As measured, BaMgF4 (Cmc21) has a shear modulus of 33.18 GPa (orthorhombic, 293 K, Hill average of measured single-crystal constants, ultrasonic pulse) and a Poisson's ratio of 0.269 (orthorhombic, 293 K, Hill average of measured single-crystal constants, ultrasonic pulse). When orthorhombic barium magnesium fluoride (BaMgF₄) in Cmc2₁ is calculated with vdW-DF2, the shear modulus of a randomly oriented polycrystal is 30.0 GPa, the polycrystalline Young's modulus E is 76.7 GPa, the effective isotropic Poisson ratio is 0.279, the stiffness matrix element C11 is 124 GPa, the stiffness matrix element C12 is 34.3 GPa and the stiffness matrix element C13 is 62.4 GPa.